Computed values

a Si dangling bond (backed by three O) with added F near the interface of SiO2 on Si(110) (model 2), 3.5 Å into the amorphous SiO2 from interface 1
functional: r²SCAN
remark: one site in one model; shallow levels aren't counted; a lower structure may be missing
stable defect charge state q from VBM to CBM of Si: 0.00 e